Calculated properties

Within a mean-field microkinetic model on optB88-vdW//rev-vdW-DF2 (worse than guessing on published processes), thermal ALD of CoSi₂ on Co/Si-terminated CoSi₂(110) using Co₂(CO)₈ and then SiH₃N(CH₃)₂ (doses: 10 Pa for 2 s then 100 Pa for 10 s, with 5 s purges) (remark: this model missed its lab check; growth from the precursor alone may be false; the model has no sink for the precursor's carbon, so any that stays limits growth; saturation is unsure, as dense layers rebuild the surface; no growth of CoSi2, with solid C favoured; that may be false, as this functional puts deposition too far uphill) is found to have a net Co loading per cycle at T = 400 °C of 0.00 atoms/nm² and a net Si loading per cycle at T = 400 °C of 0.00 atoms/nm².